DFT results

| formula | space group | theory | remark | ΔHf [eV atom⁻¹] |
|---|---|---|---|---|
| Co2Ag3Cu3 | Amm2 | HSE06 | doubtful: it includes the strain energy of another functional's geometry | 0.16 |
| Sr-Mg-Pd compound SrMg₂Pd | Cmcm | LDA | doubtful: it includes the strain energy of another functional's geometry | -0.45 |
| hafnium titanium telluride (Hf₂TiTe₆) | C2/m | rev-vdW-DF2 | - | -0.78 |
| calcium tin zinc oxide (CaSnZn₂O₄) | P2/m | RPA@r²SCAN | - | -1.73 |
| M'-lutetium tantalate | - | GAM | doubtful: it relaxed to a cell whose proportions differ from the given one's by over 8% | -2.81 |
| CLaPRu₂ | Cmcm | SevenNet-0 (machine-learned potential) | - | -0.68 |
| Bi₂Ge₃Se₃Te₃ | R3m | r²SCAN+rVV10 | - | -0.16 |
| InAlP2 | P-4m2 | MACE-MPA-0 (machine-learned potential) | - | -0.42 |
| Pt-Pd-Ga compound PtPd₂Ga | Fmmm | PET-MAD-S 1.6 (machine-learned potential) | - | -0.51 |
| lead cadmium sulfide (Pb₂CdS₃) | Immm | LDA | - | -0.60 |
| Ba3NiO4 | R-3c | r²SCAN | - | -2.42 |
| potassium rubidium silver oxide (KRb₂Ag₃O₆) | C2/m | MACE-MPA-0 (machine-learned potential) | - | -0.76 |
| zinc hafnium oxide (ZnHfO₃) | R3̄ | LDA | doubtful: it includes the strain energy of another functional's geometry | -2.88 |
| Cd₂Ge₂S₃Te | Cm | PBEsol | - | -0.34 |
| lead zinc sulfide (PbZn₄S₅) | I4/mmm | HSE06 | doubtful: it includes the strain energy of another functional's geometry | -0.49 |
| Ba-Co-Bi compound BaCoBi₂ | Cmcm | PET-OMat-S (machine-learned potential) | - | -0.29 |
| AsCs₂PSi | Ima2 | AM05 | doubtful: it includes the strain energy of another functional's geometry | -0.48 |
| Pt-In-Sn compound Pt₄In₃Sn | I4/mmm | rev-vdW-DF2 | doubtful: it includes the strain energy of another functional's geometry | -0.22 |
| Nb-Mo-Ir-Co compound NbMoIr₂Co₄ | Cmmm | SevenNet-0 (machine-learned potential) | - | -0.18 |
| Au₂Nb₂S₅Se | Cm | MS-B86bl | doubtful: it includes the strain energy of another functional's geometry | -0.49 |
| Li-Ca-Hg-Sn compound LiCa₅Hg₅Sn | Imm2 | r²SCAN+D3(BJ)-ATM | doubtful: it includes the strain energy of another functional's geometry | -0.60 |
| tantalum zirconium selenide (TaZrSe₂) | P6₃/mmc | AM05 | - | -0.54 |
| MoNi7 | P-6m2 | optB86b-vdW | - | -0.01 |
| Lu6Zn4CdSi | Cmmm | r²SCAN | - | -0.41 |
| Pd2NiPtGe2 | P-4m2 | SCAN | doubtful: it includes the strain energy of another functional's geometry | -0.54 |
| Ir-Co compound IrCo₁₁ | P6̄2m | BEEF-vdW | - | 0.01 |
| Ir7Sn | Fm-3m | SG4 | - | 0.00 |
| Ge₂In₃O₁₄Sr₃Ta | P321 | LDA | doubtful: it includes the strain energy of another functional's geometry | -2.56 |
| Ta5W4Ni | P4/mmm | LDA | doubtful: it includes the strain energy of another functional's geometry | -0.08 |
| Y-Co-Pb compound Y₃Co₂Pb₃ | C2/m | HSE06 | doubtful: it includes the strain energy of another functional's geometry | -0.24 |
| AlB6Sb7 | R3 | SCAN | doubtful: it includes the strain energy of another functional's geometry | 0.37 |
| AsBaO₆V | P312 | r²SCAN | - | -2.36 |